| Compound | Case | Method | Remark | Result |
|---|---|---|---|---|
| a-HfO2 with an OH site density of 6.7 sites/nm² | reaction O-H* + Hf(MeCp)2Me(OMe) → O-Hf(MeCp)2Me* + MeOH (Hf(MeCp)2Me(OMe) = methoxo(methyl)bis(methylcyclopentadienyl)hafnium), cell footprint 1.19 nm², gas pressure set to 10 Pa | transition-state theory on r2SCAN+rVV10 | this method missed its lab check on sticking probabilities; a lower path may exist; one patch of a glass that a learned potential made | Arrhenius Ea of the reaction from the adsorbed state at 250 °C 0.87 eV; log10 of the pre-exponential factor for the reaction from the adsorbed state in s⁻¹ at 250 °C 11.4; log10 k_fwd (k_fwd in s⁻¹, adsorbed reactant) at 250 °C 3.0; log10 of the back-reaction rate constant in s⁻¹ at 250 °C 10.6; log10 of the fraction of impinging molecules that react at 250 °C -2.6 |
| Si–H bond-breaking reaction of SiF3-H with water in the aqueous phase | neat H₂O, associative path, 3 added explicit H₂O | r2SCAN-D4/SMD//B3LYP-D4 | this method missed its lab check; in ωB97M-V/SMD it lies below a neighboring minimum, so is no barrier from that side | Gibbs free energy of the second transition state (H transfer) relative to the separated reactants at 25 °C -5.8 kJ/mol |